## PN2Cl5 (space group P1)
r2SCAN+D4 results
remark: doubtful
electron effective mass: 3.32 mₑ

## Hf2Nb3Te4 (space group Cm, No. 8)
r²SCAN results
unit-cell edge length a: 14.77 Å
lattice constant b: 3.799 Å
c-axis length: 10.46 Å
mass density: 9.151 g cm⁻³
average distance from each atom to its closest neighbor: 2.852 Å
angle β between the conventional lattice vectors a and c: 134.9 deg

## PoSbBr (space group P3m1, No. 156)
rev-vdW-DF2 results
heat of formation: -0.45 eV/atom

## CaPb3Ge2O8 (space group C2, No. 5)
r²SCAN results
average volume per atom: 15.3 Å^3/atom

## Hf3Ti2Se9Te (space group P3m1), -1.5% uniaxial strain along [11-20]
rev-vdW-DF2 results
remark: doubtful: the average over energy may be far from the value at the Fermi level itself, and can even change the other way
near-Fermi-level density of states (DOS, window half-width ≈ 0.4 eV): 0.271 states/eV per atom

## WFeIr6 (space group P4/mmm)
HSE results
average volume per atom: 14.1 Å^3/atom

## C2H9N4O4P (space group Cc, No. 9)
HSE06+BSE results
lowest direct exciton binding energy: 2.802 eV
lowest bright exciton energy: 4.927 eV
refractive index at λ = 589 nm from the Bethe–Salpeter equation: 1.720

## Ti3VCrN5 (space group R3m, No. 160), under biaxial strain of +2% in the (0001) plane
r²SCAN results
near-Fermi-level density of states (DOS, window half-width ≈ 0.2 eV): 0.486 states/eV per atom
spin polarization near the Fermi level: 23.76 %
largest local spin magnetic moment μ_spin: 2.429 μB

## RePtSe2Te2 (space group P-3m1, No. 164)
rVV10 results
average volume per atom: 24.2 Å^3/atom

## ScTiPd (space group P-62m, No. 189)
BEEF-vdW results
remark: doubtful: it includes the strain energy of another functional's geometry
heat of formation: -0.42 eV/atom

## PtNi2Ga (space group I-4m2)
GGA-PBEsol results
near-Fermi-level density of states (DOS, window half-width ≈ 0.2 eV): 1.262 states/eV per atom
average vF: 2.153 10⁵ m/s

## TaTi3O8 (space group R-3, No. 148)
r²SCAN results
near-Fermi-level density of states (DOS, window half-width ≈ 0.4 eV): 0.417 states/eV per atom
spin polarization near the Fermi level: 67.75 %
VRH shear modulus G: 89.48 GPa
Hill Young's modulus EH: 240.9 GPa
C11: 408.8 GPa
C12: 209.4 GPa